HCl* dissociation to Cl* + H* on Si-precovered (10.4 nm⁻²) Si-terminated NiSi2(111), in-plane cell area 1.15 nm² | rev-vdW-DF2 (remark: not checked against measurements) | reaction energy (each species adsorbed separately): -1.61 eV
MoO2F2* → MoO2F* + F* on Mo(110) already carrying 10.7 × 10¹⁴ O adatoms/cm², in-plane cell area 1.12 nm² | rev-vdW-DF2 (remark: this method missed its lab check on clean surfaces' barriers; the layer has a lower arrangement that the search missed; the layer rearranges into a higher form than its reference, and a lower one may exist) | energy of the transition state relative to the gas-phase reactant: -2.30 eV | energy of the transition state less that on the clean surface, both relative to the gas: 1.30 eV
SiO2 on Si0.5Ge0.5(001) with the in-plane lattice parameter of the Si0.5Ge0.5 fixed to that of Si, Si dangling bond (backed by two Si and one Ge, a centre of the Pb family) near the interface, 0.9 Å into the Si0.5Ge0.5 from interface 1, total charge 0, reaction: Si• + NH3 → Si-NH2 + H | HISS + transition-state theory with a kT/h prefactor (remark: one path at one site in one model; the bonds that change differ from those named; the released atom ends up bonded, not free; may include a change elsewhere in the stack; the products have a lower arrangement; not checked against measurements) | log10 of the zero-point-corrected reverse rate per second (at 125 °C): 3.9 | log10 of the zero-point-corrected reverse rate per second (at 400 °C): 7.8
magnesium at the [1-10] tilt Σ3 (112) symmetric coincidence-site-lattice grain boundary in BCC W, 1 solute atom per 0.74 nm² | PBEsol (remark: the same calculation in r2SCAN missed its lab check) | segregation energy from a substitutional site in bulk W (negative if bound) (most stable site): -0.04 eV
reaction Ti(N(CH3)2)3(Cp)* → Ti(N(CH3)2)2(Cp)* + N(CH3)2* on Si-terminated C54-TiSi2(111) precovered with 3.3 N(CH3)2 per nm², in-plane cell area 1.82 nm² | rev-vdW-DF2 | Ti-N distance in the transition state (breaking bond): 3.07 Å | magnitude of the transition state's imaginary frequency (rigid slab): 57 cm-1 | net Bader charge on the adsorbate in the transition state: -0.51 e | zero-point correction to the forward barrier: 0.01 eV
monoclinic HfO2 in P21/c, no. 14, La–Li defect pair (La(Hf)–Li(i)), energetically preferred configuration in each charge state | r2SCAN (remark: not checked against measurements) | relaxation volume (charge +2, Fermi level at the valence band top): 14.1 Å³ | relaxation volume (charge +2, Fermi level at the conduction band bottom): 15.9 Å³
clean GaN(10-10), ordered monolayer of the phosphonic acid C6H2F5O3P (R-PO(OH)2 → RPO3H* + H*, R = pentafluorophenyl, H* on a surface anion), 2.43 × 10¹⁴ molecules/cm², 2 per cell | r2SCAN+rVV10 on rev-vdW-DF2 geometries (remark: not checked against measurements; protons moved, so the layer isn't quite the equation's product) | reaction energy per molecule (from the uncoated surface and the gas, negative if favourable): -5.90 eV
clean α-quartz SiO2(0001) with siloxane-bridge termination, etch step (*O)3SiF + HCl(g) → (*O)2SiClF + *OH (HCl breaking the Si-O back bond; once the site has reacted with 1 HF), simulation cell of 1.44 nm² | HSE06-D3(BJ)//r2SCAN+rVV10 (remark: not checked against measurements) | adsorption energy before reaction (negative if bound): -0.25 eV | reaction energy (from the separated reactants to the product): 0.82 eV | reaction energy (from the separated reactants to the product, at the best site found): 0.16 eV
non-crystalline In–Ga–Zn oxide with [In]:[Ga]:[Zn] = 3:1:1, Zn atom (bonded to 4 O; 3.91 Å from the defect) at interstitial H (charge -1; as H on metal; nearest metals In at 1.9 Å, In at 2.2 Å, Ga at 2.8 Å, Zn at 2.9 Å and In at 2.9 Å) | r2SCAN (remark: not checked against measurements; a learned potential made the glass; usually not the lowest form at this charge; without the cell's charged background, about 0.2 eV higher per unit of positive charge; with the core hole its sign may differ) | initial-state Zn 1s binding-energy shift (relative to its element's mean in the defect-free film): -0.05 eV | initial-state Zn 1s binding-energy shift (relative to the same atom without the defect): -0.23 eV
glassy GeO2, reaction Ge-O + HBr → Ge-Br + H-O of one molecule with one Ge-O bond, one representative site, d(Ge–O) = 1.75 Å, ∠Ge–O–Ge = 135°, attacked Ge bound to 4 O, leaving O to 2 Ge | r2SCAN+rVV10 (remark: a learned potential made the glass) | zero-point correction to the energy of the molecule beside the bond before it reacts (relative to the free gas and the empty glass): 0.03 eV
hexagonal La2O3 in P-3m1, no. 164, Co at an interstitial site | r2SCAN with HSE06 band edges (remark: a lower state may be missing; the carriers may be the host's own; a charge may not be stable; a further charge may be stable) | highest stable charge: 5 e
rs-ZnO with 8.33 cation% Li and 8.33 cation% Y, cell and ions relaxed to zero stress, single Zn40Li4Y4O48 SQS cell | PBEsol (remark: the same calculation in r2SCAN+rVV10 missed its lab check) | energy relative to the wurtzite phase: 118.1 meV per formula unit